## Cu2Ni3La (P6/mmm, #191), ε_biax = +2.4% in the (0001) plane
HSE06 results
volume: 15 Å³/atom

## ScBa2O4 (I4/mmm, #139)
PBEsol results
lowest q = 0 optical phonon frequency ν_opt (minus sign if imaginary): 83.41 1/cm

## CuInAsO4 (I-4, #82), in the AgCuAsO4 lattice
MACE-MPA-0 (machine-learned potential) results
remark: without LO-TO splitting
highest optical phonon frequency at Γ: 718 1/cm

## Li2KP (R3m, #160)
B3LYP results
calculated smallest valence-to-conduction band gap at the same k-point: 1.538 eV